DFT results

## HgBe3Te4 (C2)
HSEsol results
calculated band gap: 2.42 eV

## Ti3Fe4SiTe2 (P3m1)
DD-r²SCANH with spin-orbit coupling results
calculated band gap: 1.24 eV

## silicon carbide (P6_222)
r²SCANh results
calculated band gap: 1.72 eV
measured: SiC (4H, P63mc): band gap 3.26 eV (indirect)

## HgTe6 (C2)
hybrid DFT (HSE06) results
calculated band gap: 1.09 eV

## Sc2AsTe (P6_3/mmc)
r²SCAN+rVV10 results
calculated band gap: 0.00 eV

## SrSiO3 (Pm-3m)
DFT (r2SCAN) results
calculated band gap: 3.75 eV

## CaGe2O5 (P-1)
hybrid DFT (HSE06) results
calculated band gap: 4.71 eV

## aluminum monosulfide (Imm2)
DFT (r2SCAN) results
calculated band gap: 1.74 eV

## ZrSn3O8 (Pmmm)
DD-r²SCANH with spin-orbit coupling results
calculated band gap: 4.43 eV

## LuScTe2Se2 (C2/c)
DFT (r2SCAN) results
calculated band gap: 0.71 eV

## hydronium nitrate (Pna2_1)
hybrid DFT (HSE06) results
calculated band gap: 5.91 eV

## Ag5TlSe (P4/nmm)
r²SCAN+rVV10 results
calculated band gap: 0.00 eV

## Ti10SiO22 (C2)
r²SCANh results
calculated band gap: 3.45 eV

## magnesium pyroborate (P-1)
hybrid DFT (HSE06) results
calculated band gap: 7.18 eV

## NaBa4Be2Zr2B6O18ICl2 (P4_2nm)
DFT (r2SCAN) results
calculated band gap: 4.86 eV

## TlAlSiO4 (Pnma)
DFT (r2SCAN) results
calculated band gap: 3.95 eV

## Ti2W3Al (R-3m)
DFT (r2SCAN) results
calculated band gap: 0.00 eV

## BaCeN2 (R-3m)
hybrid DFT (HSE06) results
calculated band gap: 1.23 eV

## V2Si3O9 (P321)
r²SCAN+U results
calculated band gap: 1.73 eV

## AgAlGeSe4 (I-4)
r²SCAN+rVV10 results
calculated band gap: 1.80 eV
measured: AgAlGeSe4 (phase not stated): optical gap 2.02 eV (298 K)

## GeB2Te (I-42d)
DD-r²SCANH with spin-orbit coupling results
calculated band gap: 1.01 eV

## Ti2W3Re2Os (R-3m)
DFT (r2SCAN) results
calculated band gap: 0.00 eV

## Cu3AgP8 (P2_1)
hybrid DFT (HSE06) results
calculated band gap: 1.46 eV

## Mg2AlSbN4 (Pmn2_1)
hybrid DFT (HSE06) results
calculated band gap: 3.09 eV